When YGa2AlN4 (Pm) (-2.4% biaxial strain in the (001) plane) is calculated with LDA, the theoretical band-gap energy is 1.78 eV.
We ran r²SCAN+rVV10 on an isolated sheet of NbMoS3Se (+1.5% uniaxial strain along a shortest lattice vector, other dimensions held) and found that its theoretical band-gap energy is 0.00 eV.